Calculated properties

compound & space group & system & theory & remark & result \\
\hline
thermal ALD of TiSi2 on Si/Ti-terminated C54-TiSi2(131) (axes a < b < c) from Ti(CH3CH(CH3)O)4, then SiHCl3, then H2 & - & doses: 10 Pa for 2 s then 100 Pa for 10 s then 100 Pa for 10 s, with 5 s purges & a mean-field microkinetic model on rev-vdW-DF2 (worse than guessing on published processes) & this model missed its lab check; growth from the precursor alone may be false; the model has no sink for the precursor's carbon, so any that stays limits growth; some by-products' volatility is assumed; saturation is unsure, as dense layers rebuild the surface; no growth of TiSi2, with solid SiC favoured; that may be false, as this functional puts deposition too far uphill & net per-cycle Si growth at 100 °C 0.00 atoms/nm²; net per-cycle Ti growth at 100 °C 0.00 atoms/nm²; net per-cycle Si growth at 200 °C 0.00 atoms/nm²; net per-cycle Ti growth at 200 °C 0.00 atoms/nm² \\
α-Al2O3 & R-3c & Ga on Al's site next to Hf on Al's site, in its lowest form at each charge & HSE & not checked against measurements & E$_{f}$(strained) − E$_{f}$(unstrained) for q = +1 at E$_{F}$ = E$_{VBM}$, hydrostatic ΔV/V$_{0}$ = -1.5% 324 meV; E$_{f}$(strained) − E$_{f}$(unstrained) for q = +1 at E$_{F}$ = E$_{VBM}$, hydrostatic ΔV/V$_{0}$ = +1.5% -313 meV; E$_{form}$(ε$_{biax}$ = -2%) − E$_{form}$(ε$_{biax}$ = 0), (001) plane, q = +1, E$_{F}$ = E$_{V}$ 828 meV; E$_{form}$(ε$_{biax}$ = +2%) − E$_{form}$(ε$_{biax}$ = 0), (001) plane, q = +1, E$_{F}$ = E$_{V}$ -556 meV; strain-induced shift in formation energy for charge state q = +1 with E$_{F}$ at the valence band maximum, uniaxial stress along [100], ε = -1% 142 meV; strain-induced shift in formation energy for charge state q = +1 with E$_{F}$ at the valence band maximum, uniaxial stress along [100], ε = +1% -101 meV \\
La-for-Hf substitution at the (010)-plane 180° ferroelectric domain wall in o-phase (Pca2_1) HfO$_{2}$ & - & tetragonal-preserving, in-register wall, -2% biaxial strain normal to the polar direction, q=-1, defect at (0, 0, 0) in non-polar parent coordinates, wall area per defect 52 Å² & PBEsol on r2SCAN+rVV10 geometries & not checked against measurements; uncorrected for its images' field, which can attract the wall & unsigned energy difference of the defect between the two domains 0.000 eV \\
Ga-Zn-O in the amorphous phase (Ga:Zn at. ratio 2:1) & - & O atom (neighbours Ga at 1.86 Å (which has 5 O), Ga at 1.87 Å (4 O), Zn at 1.94 Å (3 O); 2.48 Å from the defect) at an O vacancy with one H 2.8 Å away (charge -1; as H on metal; the missing O was bonded to 2 Ga and 1 Zn; the metals nearest to the vacant site are Ga at 1.5 Å, Ga at 1.5 Å, Zn at 2.6 Å, Ga at 3.5 Å and Zn at 3.5 Å) & HSE06 ΔSCF on r2SCAN geometries & not checked against measurements; a learned potential made the glass; metals trap two of the electrons; without the cell's charged background, about 0.2 eV higher per unit of positive charge & O 1s BE shift vs. mean O BE of the defect-free film -0.84 eV \\
amorphous In-Ga-Zn oxide (In:Ga:Zn = 1:1:4) & - & O vacancy holding one H (charge +1) & r²SCAN & not checked against measurements; a learned potential made the glass; with the core hole its sign may differ; some sites include a lasting rearrangement of the glass & scatter (1σ) of the initial-state O 1s binding-energy shift among 18 sites, each averaged over the O within 4 Å of the defect, relative to the same atoms without it 0.13 eV \\
(101) surface of α-cristobalite SiO$_{2}$ with a single-silanol density of 4.9 nm⁻² & - & N atom (in a molecule with no bond to the surface; bonded to 2 H and Si; accepting an H bond from O, donating an H bond to O) of intact adsorbed SiMe3(NH2), surface coverage 0.61 nm⁻² & PBEsol ΔSCF on r2SCAN+rVV10 geometries & its lab check passed, but had no case like this & E$_{B}$(N 1s) (adsorbate-free surface E$_{vac}$ = 0, calibrated to one experimental line) 404.36 eV \\
C (carbon) & Fd$\bar{3}$m & B$_{C}$-H$_{i}$ associate, total magnetic moment 1 μB for q = -1 and 0 μB for q = -2 & HSE & the pair isn't bound at some charges; such values missed their lab check & E$_{rel}$ (q = -1, from the q = -2 geometry) 0.15 eV; S (q = -1, from the q = -2 geometry) 1.3; energy of the effective phonon mode at charge -1, 1D configuration coordinate for the -1/-2 transition 119 meV; E$_{rel}$ (q = -2, from the q = -1 geometry) 0.17 eV; S (q = -2, from the q = -1 geometry) 1.5; energy of the effective phonon mode at charge -2, 1D configuration coordinate for the -1/-2 transition 112 meV \\
gaseous SiEt & - & name: ethylsilicon & binary-encounter-Bethe (BEB) theory on G0W0 levels//ωB97X-D3(BJ) & not checked against measurements & total ionisation cross section σ$_{ion}$ for 8 eV electrons 0.206 Å²; total ionisation cross section σ$_{ion}$ for 10 eV electrons 0.781 Å²; total ionisation cross section σ$_{ion}$ for 12 eV electrons 1.55 Å²; total ionisation cross section σ$_{ion}$ for 15 eV electrons 2.82 Å²; total ionisation cross section σ$_{ion}$ for 20 eV electrons 5.27 Å²; total ionisation cross section σ$_{ion}$ for 30 eV electrons 8.34 Å² \\
rearranged form of amorphous Si3N4 with NH2 and NH & - & one impact of a neutral 35 eV Ar atom, incident along the normal, aimed at a point 0.1 Å from the highest Si atom, on a line that passes 0.60 Å from H 0.7 Å above the top and 0.66 Å from N at the top, slab at 0 K, depths below the host's highest atom, negative above it & r2SCAN molecular dynamics & the total energy wasn't well conserved; one trajectory, not a mean; a learned potential made the glass & potential energy gain after 1 fs -0.01 eV; potential energy gain after 6 fs 0.08 eV; potential energy gain after 11 fs 1.05 eV; potential energy gain after 16.1 fs 5.09 eV; potential energy gain after 21.2 fs 10.07 eV; potential energy gain after 22.6 fs 10.34 eV \\
a single Au adatom on bare InAs(110) & - & - & rev-vdW-DF2 & the same calculation in r2SCAN+rVV10 missed its lab check on barriers; the adatom is metastable, as it's lower once it enters or rearranges the surface; the saddle lies beneath the surface & activation energy for adatom hopping in the second easiest direction 0.748 eV \\
aqueous oxidation of the Ge-H bond of GeH2(GeH3)-H (a cluster model of germanium) by peracetic acid with HF & - & one-step oxidation by 1 molar preassociated etchant with 3 added explicit waters & B3LYP-D4/C-PCM & this method missed its lab check; B3LYP-D4 and ωB97M-V disagree, so the saddle may be misplaced; ωB97M-V's barriers for Ge and SiGe are far above those from measured etch rates & Gibbs energy change at 25 °C on going from the structure at the foot of the ωB97M-V barrier to the one at its top 90.1 kJ mol⁻¹ \\
beta-Ga2O3 & C2/m & C on O's site next to Li on Ga's site, charge +2, on the O site with 3 Ga at 1.84 to 1.94 Å, the O site with 4 Ga at 1.87 to 2.07 Å and the Ga site with 6 O at 1.94 to 2.08 Å & r²SCAN & such values missed their lab check, which had only other elements & initial-state Ga 2p core-level binding energy shift relative to the pristine crystal for an atom 3.7 Å from the defect center (higher value of 2 inequivalent site types at that distance) 0.98 eV \\
surface reaction N$_{2}$H$_{4}$(ads) → 2 NH$_{2}$(ads) on Ru(10$\bar{1}$5) with C$_{2}$H$_{5}$ preadsorbed at a coverage of 5.9 nm⁻² & - & A = 1.35 nm² & harmonic transition-state theory on optB88-vdW//rev-vdW-DF2 & the same calculation in rev-vdW-DF2 missed its lab check on clean surfaces' barriers; the layer has a lower arrangement that the search missed; the layer rearranges into a higher form than its reference, and a lower one may exist; the search may have missed a lower arrangement of the layer; any barrier to entering the layer is left out & log10 of the reactive sticking probability at 300 °C, assuming no blocking by the layer -0.2 \\
diamond cubic elemental silicon & Fd$\bar{3}$m & Pt$_{Si}$-Sb$_{Si}$ associate, total magnetic moment 1 μB for q = 0 and 0 μB for q = -1 & HISS & the spin is unsure & configuration coordinate displacement ΔQ for the 0/-1 transition 5.00 amu^½ Å; maximum atomic displacement between charge states 0 and -1 0.30 angstrom \\
bare MgO(100) surface & - & reaction Mg(OiPr)2* + 2 H* (on O) → Mg vacancy holding 2 H + Mg(OiPr)2(g) at a top Mg atom (originally bonded to 5 O), cell area 1.41 nm² & RPBE//r2SCAN+rVV10 & not checked against measurements; a state may be metastable & E$_{des}$ of the etch product 2.22 eV \\
bare Cu(111) slab & - & C atom (in C8H13Pt; bonded to H, 2 C and Pt; one of 4 alike) of the adsorbed product of the step Pt(MeCp)Me3 → Pt(MeCp)Me2* + Me*, surface coverage 1.14 nm⁻² & r2SCAN on r2SCAN+rVV10 geometries & the product may have lower forms & ground-state Bader charge of C -0.02 e; initial-state C 1s CLS range over like atoms (max − min) 0.16 eV \\